{"formula": "NbN (niobium nitride)", "sg": "#109", "case": "tantalum dopant on a niobium site (TaNb), 1 in 18", "xc": "r2SCAN", "unit-cell edge length a [Å]": 2.904, "c lattice constant [Å]": 10.30, "average nearest-neighbor distance at the 6-coordinate dopant site [Å]": 2.219, "per-atom volume change ΔV/V_0 [%]": -0.039}
{"formula": "Pb2SSe", "sg": "#129", "xc": "r2SCAN", "unit-cell edge length a [Å]": 4.298, "c lattice constant [Å]": 12.18}
{"formula": "SeS (selenium monosulfide)", "sg": "#3", "case": "antimony dopant on a sulfur site (SbS) (next to 1 S and 1 Se), 16.7% Sb", "xc": "PBE+D3(BJ)", "unit-cell edge length a [Å]": 4.932, "b [Å]": 4.092, "c lattice constant [Å]": 7.089, "average nearest-neighbor distance at the 2-coordinate dopant site [Å]": 2.608, "per-atom volume change ΔV/V_0 [%]": -1.333}
{"formula": "ZrSeF2", "sg": "#123", "xc": "PBEsol", "unit-cell edge length a [Å]": 4.154, "c lattice constant [Å]": 5.101}